First-principles data

* Ti(HI)(NH)I3* fragmentation step giving Ti(NH)I3* + HI* on a TiN(100) slab with an N/Ti mixed termination: RPBE//rev-vdW-DF2 (remark: this method puts whole depositions too far uphill) reaction energy (each species adsorbed separately) -0.04 eV